Calculated properties

We ran PET-OMAD-S (machine-learned potential) on SnMoTe4 (space group P2/m) and found that its volume is 27.6 Å³ per atom.
When GeSi2O6 (space group C222) (+3.6% biaxial strain in the (100) plane) is calculated with HSE06@PBE, the computed bandgap is 6.19 eV.
We ran LAK on NaLaZr2O6 (space group Pmma, orthorhombic) (Pmma atomic arrangement with 67% mixed pairs) (remark: doubtful: it includes the strain energy of another functional's geometry) and found that its E_f is -3.55 eV per atom.
We ran PBE+D3(BJ) on Se2S (space group C2) (-3% biaxial strain in the (001) plane) and found that its longest Se bond length in the first coordination shell is 2.450 Å and its (001) out-of-plane strain is 1.518 %.
We ran GGA-PBE on TaNb5N6 (space group P-6m2, hexagonal) and found that its lattice constant a is 2.981 Å, its c is 16.72 Å, its density is 9.416 g/cm3, its ⟨d_NN⟩ is 2.212 Å, its minimum first-shell coordination distance d_min of Ta is 2.212 Å and its longest Ta bond length in the first coordination shell is 2.212 Å.
We ran MACE-MPA-0 (machine-learned potential) on YSc2Ga2N5 (space group R-3m) and found that its volume is 11.3 Å³ per atom.
We ran GGA-PBEsol on TiSiC2 (space group P3m1, trigonal) (ε_biax = -1% in the (0001) plane) and found that its volume is 11.4 Å³ per atom.
When Li2TaNbO6 (space group R3, rhombohedral) (under uniaxial strain of -1% in the [0001] direction) is calculated with GGA-PBEsol, the lattice constant a is 5.153 Å, the c is 13.65 Å, the density is 6.087 g/cm3, the ⟨d_NN⟩ is 1.932 Å, the minimum first-shell coordination distance d_min of Li is 2.035 Å and the longest Li bond length in the first coordination shell is 2.277 Å.